DFT results

crystal	symmetry	system	functional	result
SrMg2Y	P4/mmm	(110) surface, 13.9 Å film	DFT-HSE06	density of states within about 0.2 eV of the Fermi energy 0.884 states/eV per atom
SrAl	-	(10-10) surface slab, about 12 Å thick, with zinc in place of the outermost aluminum	DFT-PBEsol	theoretical bandgap energy 0.00 eV
Hf4MoWSi4	P4/m	-	DFT (LDA)	density of states within about 0.4 eV of the Fermi energy 0.361 states/eV per atom
TiNbNi	Ima2	neutral Ni vacancy (V_Ni), calculated in a cell of 24 atoms	DFT-r2SCAN	mean outward NN displacement Δr around the defect -0.017 Å; maximum host-atom displacement 0.069 Å
Ba3SiO	Pnma	S substituting for O, 1 in 8	DFT-PBEsol	substitution energy 1.84 eV
Ba5O4	I4/m	(101) surface plane, slab thickness = 9.3 Å	AM05	γ_surf 0.62 J m-2
YSc2AlInN5	C2/m	-	DFT-PBEsol	E_mix (ref. YSc2In2N5 and YSc2Al2N5, both C2/m) 12.47 meV per atom
Ti3Ta3Si4	C2	neutral Ti-on-Ta antisite (Ti_Ta) (6-fold site), 30-atom simulation cell, with respect to the elemental phases	DFT-r2SCAN	formation enthalpy -0.26 eV